Simulation summary

[r²SCAN+rVV10] rhombohedral GaInS3 in R3m, #160, orbitals: Ga In S: theoretical energy gap of a single layer in vacuum = 1.37 eV